Simulation summary

F-43m BN(110) on Fm-3m CaO(100) by r2SCAN+rVV10 => work of separation 0.820 J/m², shortest distance across 1.39 Å, interface dipole 2.46 eV
YOBr on GeI2 by HSE06 with r2SCAN's spin-orbit shift => calculated lower sheet's gap 2.66 eV, calculated upper sheet's gap 5.89 eV
cubic Li2Te(110)/tetragonal SnO2(110) interface, coincidence cell 4 by r2SCAN+rVV10 with HSE06 band edges => valence offset (film less substrate) 2.43 eV, conduction offset (film less substrate) 2.50 eV
Sn(100) on YVO4(110) (zircon structure) by r2SCAN+rVV10 with HSE06 band edges => electron barrier 0.339 eV
fcc Au(100) on an orthorhombic CaH2(001) substrate, coincidence cell 3 by r2SCAN+rVV10 => shortest distance across 1.72 Å, interface dipole 2.26 eV
hexagonal NbN(10-11) contact on rhombohedral LaCuO2(01-12) by r2SCAN+rVV10 with HSE06 band edges (remark: this method failed a lab check: a barrier's change between two metals on one substrate) => electron barrier 0.513 eV, hole barrier 3.30 eV
orthorhombic Al2TiO5(010) on a cubic GaSb(110) substrate by r2SCAN+rVV10 => work of separation 0.438 J/m², shortest distance across 1.95 Å, interface dipole 0.403 eV
body-centered tetragonal In(101) on a hexagonal WC(11-20) substrate by r2SCAN+rVV10 => work of separation 2.46 J/m², shortest distance across 2.31 Å, contact potential -0.866 eV
cubic YPd3(100) on a zircon-type HfSiO4(110) substrate by r2SCAN+rVV10 (remark: this method failed a lab check: work of separation) => work of separation 1.22 J/m²
P63/mmc Zr3Al3C5(0001) on Fm-3m GdSb(100) by r2SCAN+rVV10 => work of separation 1.48 J/m², shortest distance across 2.69 Å, contact potential -1.32 eV
Pm-3m LaCd(110) on Pnma CaZrO3(010), fit 2 by r2SCAN+rVV10 (remark: this method failed a lab check: work of separation) => work of separation 1.53 J/m²
orthorhombic Au2O3(010)/cubic SrTiO3(110) interface by r2SCAN+rVV10 with HSE06 band edges => valence offset (film less substrate) 0.532 eV, conduction offset (film less substrate) -0.303 eV
AlLa gate on Al2O3 by r2SCAN with HSE06 band edges (remark: a learned potential made the glass; doubtful) => hole barrier 4.88 eV
tetragonal V5Se4 (I4/m, No. 87) by PBEsol => net magnetic moment 0.00 μB per atom
Fm-3m YSe(100) on P63/mmc InGaO3(11-20) by r2SCAN+rVV10 => shortest distance across 2.21 Å, interface dipole -0.844 eV
trigonal PtSe2(0001) on a monoclinic Ba2Bi2O5(011) substrate by r2SCAN+rVV10 => shortest distance across 3.14 Å, interface dipole 0.853 eV
P-6m2 NbN(10-10) on F-43m BP(100) by r2SCAN+rVV10 with HSE06 band edges (remark: this method failed a lab check: a barrier's change between two metals on one substrate) => electron barrier 1.30 eV, hole barrier 0.652 eV
Fm-3m Al(110) on Pna21 MgSiN2(010), fit 4 by r2SCAN+rVV10 => shortest distance across 1.83 Å, interface dipole 0.799 eV
CsCl-type LiTl(100) on a zircon-type YVO4(110) substrate by r2SCAN+rVV10 => shortest distance across 1.87 Å, interface dipole -1.88 eV
In0.9375Ga0.0625P–GaAs0.25P0.75 heterointerface (substrate: GaAs(001)) by HSE06 + SOC => electron barrier from the first layer into the second 0.298 eV, hole barrier from the first layer into the second -0.102 eV, calculated first layer's gap 1.45 eV, calculated second layer's gap 1.65 eV
P212121 Ag2GeO3(010) on P3221 SiO2(10-10) by r2SCAN+rVV10 with HSE06 band edges => valence offset (film less substrate) 2.76 eV, conduction offset (film less substrate) -3.87 eV
In0.4375Ga0.5625As–In0.6875Al0.125Ga0.1875As0.3125P0.6875 heterointerface (substrate: In0.75Al0.25As(001)) by HSE06 + SOC => electron barrier from the first layer into the second 0.370 eV, hole barrier from the first layer into the second 0.285 eV, calculated first layer's gap 0.424 eV, calculated second layer's gap 1.08 eV
hexagonal TaB2(0001) on an orthorhombic ScAlN2(010) [wurtzite (10-10)] substrate by r2SCAN+rVV10 (remark: this method failed a lab check: work of separation) => work of separation 2.39 J/m²
orthorhombic InBr(111) on a tetragonal CuGaS2(110) substrate by r2SCAN+rVV10 => work of separation 0.505 J/m², shortest distance across 2.45 Å, interface dipole -0.861 eV